Calculated properties

According to r2SCAN, trigonal RhZnAl₂ (P-3m1, No. 164) has a magnetic moment of 0.00 μB/atom.

At the r2SCAN+rVV10 level, hexagonal Cs₇AsTe₂ (P6₃/mmc, No. 194) shows a volume of 53.7 Å³/atom.

At the HSE06 level, tetragonal ordered Ba₀.₅Sr₀.₅O (P4/mmm, No. 123) shows a magnetic moment of 0.00 μB/atom.

According to r2SCAN+rVV10, the (2-1-16) surface of Ba3NF3 (R-3) has a surface energy of 0.42 J/m2.